DFT results

formula  case  functional  remark  result
clean W(110)  reaction [S]* + SiH2(NEt2)2 → NEt2* + [S]SiH2(NEt2) (SiH2(NEt2)2 = bis(diethylamino)silane) at a full inhibitor layer of butanethiol (bound by BuSH → C4H9* + S* + ½ H2; 2.7 per nm²), 1.48 nm² cell  optB88-vdW//r²SCAN+rVV10  not checked against measurements; from a constrained structure, not a true saddle  saddle-point energy relative to the isolated reactants 1.77 eV; E_a from the adsorbed state 2.91 eV
clean Cu(111)  reaction HfCp(NMe2)3 → C11H22HfN3* + H* (by C-H scission; HfCp(NMe2)3 = (cyclopentadienyl)tris(dimethylamido)hafnium) at a full inhibitor layer of HCOOH (bound by HCOOH → CHO2* + ½ H2; 6.7 per nm²), 1.48 nm² cell  optB88-vdW//r²SCAN+rVV10  not checked against measurements; an unconfirmed saddle; the inhibitors move aside, over an unknown barrier  saddle-point energy relative to the isolated reactants -0.44 eV; E_a from the adsorbed state 0.71 eV; increase in TS energy caused by the inhibitor, relative to the uninhibited surface, each at its best site 0.10 eV
clean Ru(0001)  reaction Hf(OtBu)4 → C16H35HfO4* + H* (by C-H scission; Hf(OtBu)4 = tetrakis(tert-butoxo)hafnium) at a full inhibitor layer of bis(dimethylamino)dimethylsilane (bound by SiMe2(NMe2)2 → SiC6H17N2* + ½ H2; 1.9 per nm²), 1.57 nm² cell  rev-vdW-DF2//r²SCAN+rVV10  not checked against measurements; the inhibitors move aside, over an unknown barrier  saddle-point energy relative to the isolated reactants 1.45 eV; E_a from the adsorbed state 2.21 eV; increase in TS energy caused by the inhibitor, relative to the uninhibited surface, each at its best site 3.00 eV; E(adsorbed products) − E(separated reactants) 0.26 eV
amorphous SiO2 with 4.1 OH/nm²  reaction [C2H3O2]* + MoF6 → F* + [C2H3O2]MoF5 at a full inhibitor layer of acetic acid (bound by AcOH + OH* → C2H3O2* + H2O; 3.4 per nm²), less one molecule per cell,, 1.45 nm² cell  optB88-vdW//r²SCAN+rVV10  not checked against measurements; from a constrained structure, not a true saddle; one patch of a glass that a learned potential made; the slab has a lower form  saddle-point energy relative to the isolated reactants 0.47 eV; E_a from the adsorbed state 0.77 eV
amorphous HfO2 with 6.7 OH per nm²  reaction Hf(NMe2)4 → HfC8H24N4(H)* (in which the surface's O-H bond parts, with what it took from the surface in brackets; Hf(NMe2)4 = tetrakis(dimethylamido)hafnium) at a full inhibitor layer of iodoethane (bound by EtI → C2H5* + I*; 1.7 per nm²), 1.19 nm² cell  r²SCAN+rVV10  not checked against measurements; from a constrained structure, not a true saddle; one patch of a glass that a learned potential made; other bonds change too  saddle-point energy relative to the isolated reactants -1.04 eV; increase in TS energy caused by the inhibitor, relative to the uninhibited surface, each at its best site 1.42 eV
methylated silica glass (SiCOH) with three Si atoms for every two methyl groups (simulation cell Si27C18O45H54)  reaction Si-O + NH3 → Si-NH2 + H-O of one molecule with one Si-O bond, at one 1.64 Å bond picked for a low transition state, with the attacked Si bonded to 3 O and 1 C, and the leaving O to 2 Si at an angle of 130° to the bond  r²SCAN on r²SCAN+rVV10 geometries  barely checked against measurements; the glass is a bond-switching model; probably about 0.2 eV too low, to judge by coupled cluster on molecules  transition state energy E_TS (referenced to the free gas and pristine glass) 1.20 eV; energy barrier relative to the most stable pre-reaction complex at the bond 1.22 eV
amorphous Al2O3 with 7.2 OH/nm²  reaction O-H* + HfCl4 → O-HfCl3* + HCl at a full inhibitor layer of (dimethylamino)trimethylsilane (bound by SiMe3(NMe2) + H* → SiC3H9* + C2H7N; 2.7 per nm²), less one molecule per cell,, 1.11 nm² cell  rev-vdW-DF2//r²SCAN+rVV10  not checked against measurements; one patch of a glass that a learned potential made; the slab has a lower form  saddle-point energy relative to the isolated reactants -0.67 eV; E_a from the adsorbed state 0.91 eV; increase in TS energy caused by the inhibitor, relative to the uninhibited surface, each at its best site 0.65 eV; E(adsorbed products) − E(separated reactants) -0.66 eV; overall energy change of reaction from isolated reactants to isolated products -0.75 eV
amorphous TiO2 with 4.1 OH/nm²  reaction [C4H9O3P]H* + Ru(EtCp)2 → [C4H9O3P]Ru(EtCp)* + EtCpH (Ru(EtCp)2 = bis(ethylcyclopentadienyl)ruthenium) at a full inhibitor layer of butylphosphonic acid (bound by BuPO3H2 + OH* → PC4H10O3* + H2O; 3.4 per nm²), 1.46 nm² cell  rev-vdW-DF2//r²SCAN+rVV10  not checked against measurements; one patch of a glass that a learned potential made  saddle-point energy relative to the isolated reactants 1.91 eV; E_a from the adsorbed state 2.72 eV; E(adsorbed products) − E(separated reactants) 0.45 eV; overall energy change of reaction from isolated reactants to isolated products 1.78 eV
fluorosilicate glass (SiOF) with 7% F (modelled as Si36F8O68)  reaction Si-O + H2 → Si-H + H-O of one molecule with one Si-O bond, lowest found in a search over such bonds  r²SCAN on r²SCAN+rVV10 geometries  barely checked against measurements; the glass is a bond-switching model; probably about 0.2 eV too low, to judge by coupled cluster on molecules  transition state energy E_TS (referenced to the free gas and pristine glass) 2.31 eV
phosphorus-doped oxide (PSG) with 1 P per 8 Si (Si32P4O74 cell)  reaction P=O + H2O → P(OH)-OH of one molecule with one P=O bond, at one 1.45 Å bond picked as typical, with the attacked P bonded to O at 1.45, O at 1.55, O at 1.55 and O at 1.59 Å, and the double bond's O to 1 P  r²SCAN on r²SCAN+rVV10 geometries  barely checked against measurements; the glass is a bond-switching model; probably about 0.2 eV too low, to judge by coupled cluster on molecules  transition state energy E_TS (referenced to the free gas and pristine glass) 1.24 eV; energy barrier relative to the most stable pre-reaction complex at the bond 1.62 eV
amorphous Si3N4 with 4.3 NH2 and 4.3 NH per nm²  reaction N-H* + MoO2Cl2 → N-MoO2Cl* + HCl at a full inhibitor layer of 1,2-ethanedithiol (bound by ethanedithiol + NH2* → C2H5S2* + NH3; 3.4 per nm²), 1.16 nm² cell  rev-vdW-DF2//r²SCAN+rVV10  not checked against measurements; its edge-sharing tetrahedra may be unusually reactive; one patch of a glass that a learned potential made; the reference layer relaxed to a lower form; the slab has a lower form  saddle-point energy relative to the isolated reactants 0.77 eV; E_a from the adsorbed state 1.31 eV; E(adsorbed products) − E(separated reactants) 0.44 eV; overall energy change of reaction from isolated reactants to isolated products 0.46 eV
clean Mo(110)  reaction Mo(CO)6 → Mo(CO)5* + CO* at a full inhibitor layer of trimethoxy(propyl)silane (bound by Si(nPr)(OMe)3 → SiC5H13O2* + CH2O* + ½ H2; 2.0 per nm²), 1.54 nm² cell  r²SCAN+rVV10  not checked against measurements; from a constrained structure, not a true saddle; other bonds change too; the inhibitors move aside, over an unknown barrier; the top may be a constrained point on the way into the layer  saddle-point energy relative to the isolated reactants 0.28 eV; increase in TS energy caused by the inhibitor, relative to the uninhibited surface, each at its best site 5.59 eV
clean TiN (100) facet  reaction [C5H7O2]* + TiCl4 → Cl* + [C5H7O2]TiCl3* at a full inhibitor layer of acetylacetone (enol) (bound by Hacac → C5H7O2* + ½ H2; 3.4 per nm²), less one molecule per cell,, 1.78 nm² cell  rev-vdW-DF2//r²SCAN+rVV10  not checked against measurements; from a constrained structure, not a true saddle  saddle-point energy relative to the isolated reactants -0.40 eV
hydrogenated amorphous silicon carbonitride (SiCN:H) with 21% H (modelled as Si46N32C26H28)  reaction Si-N + NH3 → Si-NH2 + H-N of one molecule with one Si-N bond, at one 1.81 Å bond picked as typical, with the attacked Si bonded to 3 N and 1 C, and the leaving N to 3 Si at angles of 113° and 121° to the bond  r²SCAN on r²SCAN+rVV10 geometries  barely checked against measurements; the glass is a bond-switching model; other bonds change too; this glass's gap and easiest reactions may be those of defects; probably about 0.2 eV too low, to judge by coupled cluster on molecules; the search may have missed a lower form  transition state energy E_TS (referenced to the free gas and pristine glass) 2.70 eV; energy barrier relative to the most stable pre-reaction complex at the bond 2.20 eV
clean Co(0001)  reaction Hf(NMe2)4 → C8H23HfN4* + H* (by C-H scission; Hf(NMe2)4 = tetrakis(dimethylamido)hafnium) at a full inhibitor layer of butanethiol (bound by BuSH → C4H9S* + ½ H2; 6.1 per nm²), less one molecule per cell,, 1.47 nm² cell  r²SCAN+rVV10  not checked against measurements; a surface atom is drawn up, over an unknown barrier; from a constrained structure, not a true saddle  saddle-point energy relative to the isolated reactants 2.78 eV; E_a from the adsorbed state 3.40 eV